r2SCAN with half a core hole gives an O atom (neighbours Zn at 1.89 Å (which has 3 O), Zn at 1.96 Å (4 O), Zn at 2.00 Å (4 O), Zn at 2.10 Å (4 O); 2.46 Å from the defect) at an O vacancy (charge +2; the missing O was bonded to 1 In, 1 Ga and 2 Zn; nearest metals Ga at 1.9 Å, Zn at 2.3 Å, Zn at 2.3 Å, In at 2.8 Å and Zn at 3.4 Å) in amorphous multicomponent oxide with In, Ga and Zn cations in a mole ratio of 1:3:2 (remark: such values missed their lab check; a learned potential made the glass) an O K-edge onset energy relative to that of the same atom in the defect-free cell of -0.10 eV and an O K-edge XAS spectral centroid relative to that of the same atom in the absence of the defect of -0.48 eV.